First-principles data

Compound; Symmetry; System; Functional; Result
AlLiRuSi; F-43m, No. 216; -; DFT (r2SCAN); total magnetic moment per atom 0.00 Bohr magnetons per atom
Al2BaN4Zn2; P4/m, No. 83; -; DFT (r2SCAN); total magnetic moment per atom 0.00 Bohr magnetons per atom
Mg15Hf16WN32; Pmm2; -; DFT (r2SCAN); "largest site-resolved magnetic moment 1.01 μ_B; saturation magnetic polarisation Js 0.02 T; energy of the lowest non-ferromagnetic order relative to the ferromagnetic state 70 meV per magnetic atom"
Hf3Pt2CuIn2Sb; I-4m2; (001) surface; DFT (r2SCAN); surface energy γ 1.96 J m-2
MgAu2; I4/mmm; -; DFT (r2SCAN); ΔEf -0.47 eV per atom
Nb6Tc7Al; R-3; (10-10) surface; DFT (r2SCAN); surface energy γ 2.93 J m-2
Au4Pd3Pt5; P-1, No. 2; -; DFT (r2SCAN); ΔEf -0.03 eV per atom
As2C3NaNb4; R-3m, No. 166; -; DFT (r2SCAN); ΔEf -0.59 eV per atom